Si-terminated bare CoSi$_2$(111) surface (outermost trilayer Si-Co-Si), surface Co atom (bonded to 7 Si, and to Zn of the adsorbate; 0.6 Å below the adsorbate-free surface's top heavy atom; one of 2 alike) beside reacted ZnEt2 (split into C2H5Zn (on Co and Si) and C2H5 (on Si)), coverage 0.91 per nm² | r2SCAN on r2SCAN+rVV10 geometries (remark: other products may be lower) | ground-state q$_{Bader}$(Co): -1.08 e | Bader charge on Co in the core-hole state, including the charge of the hole: -0.78 e
bare (0001)-oriented cobalt surface, surface Co atom (bonded to H and 9 Co; level with the adsorbate-free surface's top heavy atom; one of 2 alike) beside reacted Si2H6 (split into H4Si2 (on Co) and 2 × H (on Co)), coverage 1.19 per nm² | r2SCAN on r2SCAN+rVV10 geometries (remark: other products may be lower) | ground-state q$_{Bader}$(Co): 0.08 e | Bader charge on Co in the core-hole state, including the charge of the hole: -0.05 e | m$_{spin}$ at the Co site (ground state): 1.87 μB | site-resolved Co spin moment after core-hole creation: 0.50 μB